When a (001) superlattice of rock-salt MgO and CaO (2 and 2 cation planes in turn, stress-free) is calculated with r²SCAN+rVV10 (remark: not checked against measurements), the energy relative to 0.5 rock-salt MgO + 0.5 rock-salt CaO is 237.4 meV per formula unit.